Crystal; Case; Theory; Remark; Result
SiO2 on 4H-SiC(1-100); "C atom (bonded to 3 Si at 1.79 to 1.81 Å; 2.8 Å from the defect's centre; 0.8 Å into the 4H-SiC from the interface) at C on Si's site (charge -1; spin moment 1 μB; 2.3 Å into the 4H-SiC from the interface) in a stack"; r2SCAN ΔSCF on HSE06 geometries; "atoms' shifts narrowly missed their lab check; one small model of the interface; the mean of any spin-split line"; C 1s core-level shift relative to the mean binding energy inside defect-free 4H-SiC -2.20 eV
clean m-HfO2(-111); "C atom (bonded to 3 H and Al; C-Al 1.99 Å) of intact adsorbed AlMe3, θ = 0.76 nm⁻²"; HSE06 ΔSCF on r2SCAN+rVV10 geometries; not checked against measurements; C 1s binding energy shift relative to C bonded to 3 H and Al in gas-phase trimethylaluminum -1.17 eV
bare Cu(111); "C atom (bonded to O and Co, and to Cu of the surface; one of 2 alike) of intact adsorbed Co(CO)3(NO), coverage 1.14 per nm²"; PBEsol ΔSCF on r2SCAN+rVV10 geometries; not checked against measurements; C 1s CLS with the bare substrate's work function added, vs. gaseous Co(CO)3(NO) (C site bonded to O and Co) -2.77 eV
Si(111), with one H on each top Si atom; "C atom (in C9H24HfN3; bonded to 3 H and N; one of 3 alike) of the adsorbed product of the step Si-H* + Hf(NEtMe)4 → Si-Hf(NEtMe)3* + HNEtMe, coverage 0.87 per nm²"; PBEsol ΔSCF on r2SCAN+rVV10 geometries; "not checked against measurements; the product may have lower forms"; core-level shift of C 1s, referenced to C bonded to 3 H and N in isolated Hf(NEtMe)4, mean of 4 such atoms -0.17 eV